Computed values

We ran HSE06 on Pt2AgS4 (space group I41/amd) and found that its DOS within ~0.4 eV of E_F is 0.476 states/eV per atom.